Computed values

Cu3Ni3Te8 (space group R-3m) by r2SCAN meta-GGA → nickel site moment 0.41 μ_B
Sc3Au2In (space group P-3m1) by r2SCAN meta-GGA → ħω_p 2.85 eV, root-mean-square Fermi velocity 3.15 ×10⁵ m/s, electrical resistivity times electron MFP 20.8 ×10⁻¹⁶ Ω m², lowest free-carrier plasma energy 2.44 eV, maximum plasma energy ħω_p 3.04 eV, product of resistivity and electron mean free path along the most favourable axis 18.2 ×10⁻¹⁶ Ω m²
TaNiCuAl (space group F-43m) by r2SCAN meta-GGA → intensity reflection coefficient at 450 nm 44 %, intensity reflection coefficient at 550 nm 46 %, intensity reflection coefficient at 633 nm 43 %, intensity reflection coefficient at 650 nm 44 %
Cs2TcF6 (space group P-3m1) by r2SCAN meta-GGA → mean atomic spin moment of technetium including its induced spin density 3 μ_B
CaEu2MoO6 (space group P21/c) by r2SCAN meta-GGA → formation energy per atom -3.0 eV atom⁻¹
GaAlF4 (space group C2/m) by r2SCAN+rVV10 → me*[010] 0.35 m_0, me* at 9° from a 1.1 m_0, electron effective mass at 9° from c* 3.8 m_0
CaFe4(PO4)4 (space group P1) by r2SCAN+U → elastic constant C24 -11.4 GPa, elastic constant C25 -0.2 GPa, elastic constant C26 -1.2 GPa, elastic constant C34 -5.9 GPa, elastic constant C35 7.4 GPa, elastic constant C36 -0.6 GPa
Sr2ScSbO6 (space group P21/c) by r2SCAN meta-GGA → shortest Sb–O bond length 1.98 Å, shortest Sc–O bond length 2.09 Å, shortest Sr–O bond length 2.55 Å
C10H24Br6Ga2P2 (space group P-1) by r2SCAN+rVV10 → avg. Bader charge (Ga) 1.28 e, avg. Bader charge (C) -0.40 e, avg. Bader charge (P) 1.72 e, avg. Bader charge (H) 0.05 e, avg. Bader charge (Br) -0.54 e
Ba4CdIn (space group P4/mmm) by r2SCAN meta-GGA → mean atomic volume 48 A^3/atom
LiMoBr6 (space group C2/m) by r2SCAN+U+rVV10 → energy above hull (E_hull) 126 meV atom⁻¹, mass per unit volume 4.39 g cm⁻³
La2FePd3As4 (space group P-4m2) by r2SCAN meta-GGA → principal component of the electric field gradient at the lanthanum site -0.32 ×10²¹ V/m², asymmetry parameter of the electric field gradient at La 0.45, size of the La NMR quadrupolar coupling CQ 1.58 MHz, highest La NQR frequency 0.332 MHz, principal component of the electric field gradient at the iron site 0.96 ×10²¹ V/m², asymmetry parameter of the electric field gradient at Fe 0.00
NaAgAs2O6 (space group C2/c) by HSE06 hybrid DFT → theoretical min. direct gap 3.04 eV, theoretical band gap including spin-orbit coupling 2.95 eV
Sn4As3Se (space group C2/m) by r2SCAN+rVV10 → unscreened free-carrier plasma energy ħω_p 7.20 eV, lowest bare plasma energy over all polarisations 6.84 eV, position of the lowest plasmon resonance 16.03 eV, αs (opaque sample) 29 %, VLT (10 nm film) 10 %, hyperbolic bandwidth 0.00 eV
CrAu8Zn2 (space group C2/m) by r2SCAN meta-GGA → modulus of the Cr atomic spin moment with SO coupling 3.74 μ_B, total ms (with SOC) 3.98 μB per formula unit
Sr2SeS (space group P4/nmm) by HSE06 hybrid DFT → theoretical min. direct gap 3.14 eV, theoretical band gap including spin-orbit coupling 3.01 eV, theoretical spin-orbit-corrected direct band-gap energy 3.01 eV
Heusler Fe2TiSn (space group Fm-3m) by r2SCAN meta-GGA → N(EF) 0.55 per eV per atom
MgPd3Sn (space group C2/c) by r2SCAN meta-GGA → (ρλ)_max (worst transport axis) 20.8 ×10⁻¹⁶ Ω m²
SrPdSn2Ge (space group I4mm) by r2SCAN meta-GGA → size of the Ge NMR quadrupolar coupling CQ 36.8 MHz, highest Ge NQR frequency 6.13 MHz
Ba3Cu4Si2 (space group C2/m) by r2SCAN meta-GGA → unscreened free-carrier plasma energy ħω_p 3.20 eV, lowest bare plasma energy over all polarisations 1.63 eV, position of the lowest plasmon resonance 10.26 eV, localized surface plasmon resonance quality factor −ε1/ε2 at 633 nm 0.09, αs (opaque sample) 47 %, VLT (10 nm film) 37 %
SrYAgTe3 (space group Cmcm) by r2SCAN+rVV10 → incompressibility 42 GPa
Rb3La2PuS6 (space group C2/m) by r2SCAN+rVV10 → average electron effective mass 33.00 m_0
YMgPd4In2 (space group R-3m) by r2SCAN meta-GGA → lightness (L*) 79, CIE 1976 a* coordinate 0.00, b* coordinate in CIELAB colour space 17, C* 17
Eu3MnAlS7 (space group P63) by r2SCAN meta-GGA → avg. Bader charge (Eu) 1.73 e, avg. Bader charge (Mn) 1.32 e, avg. Bader charge (Al) 2.36 e, avg. Bader charge (S) -1.26 e
C16H26Cl4N2O8Pt (space group P-1) by r2SCAN+rVV10 → principal component of the electric field gradient at the nitrogen site -1.99 ×10²¹ V/m², asymmetry parameter of the electric field gradient at N 0.36, size of the N NMR quadrupolar coupling CQ 0.984 MHz, highest N NQR frequency 0.828 MHz
Na2NpSe3 (space group C2/m) by r2SCAN+rVV10 → shortest Np–Se bond length 2.83 Å, shortest Na–Se bond length 2.91 Å
Ba2CuTeO6 (space group I4/mmm) by r2SCAN+U → total magnetic moment per atom 0.0 μB per atom
barium zirconium selenide (space group Pm-3m) by r2SCAN+rVV10 → energy above hull (E_hull) 93 meV atom⁻¹, cohesive energy (E_coh) 5.13 eV atom⁻¹, mass per unit volume 5.38 g cm⁻³
Na3Ca2ZrO6 (space group C2/m) by r2SCAN meta-GGA → Js 0.073 T, spin polarization ratio at the Fermi level -100 %
Hg(NO3)(OH) (space group P21/c) by r2SCAN+rVV10 → DOS effective mass md* of the conduction band 0.67 m_0, effective density of states for electrons at room temperature 1.4e+19 cm⁻³, energy separation between the two lowest conduction bands 1.18 eV, hole effective mass 8.9 m_0, density of states effective mass of holes 15 m_0, effective valence band density of states (300 K) 1.4e+21 cm⁻³
TiTaSnC (space group P-6m2), 119Sn Mössbauer spectrum by r2SCAN meta-GGA → site-averaged isomer shift δIS (CaSnO3 or SnO2 reference) 1.95 mm/s
MgPd2Zn3 (space group C2/m) by r2SCAN meta-GGA → lightness (L*) 85, CIE 1976 a* coordinate 1, b* coordinate in CIELAB colour space 10, C* 10